Crystal & Symmetry & System & Functional & Remark & Energy of formation [eV] \\
\hline
RhCoAl$_2$ & P4/mmm & neutral antisite rhodium on the cobalt sublattice, 32-atom supercell, elemental reference states & PET-OMat-S (machine-learned potential) & - & -0.88 \\
Ge2STe & Cm & neutral Ge interstitial, 36-atom cell, from the pure elements & revTPSS & doubtful: it includes the strain energy of another functional's geometry & 0.92 \\
BiSb$_3$Se$_2$Te$_4$ & Cm & neutral antimony monovacancy (site 3 of 3), 30-atom supercell, elemental reference states & SevenNet-l3i5+D3(BJ) (machine-learned potential) & - & 1.21 \\
Sc$_2$GaAlO$_6$ & R3 & neutral oxygen monovacancy (site 2 of 2), 40-atom supercell, elemental reference states & r2SCAN+rVV10 & - & 6.70 \\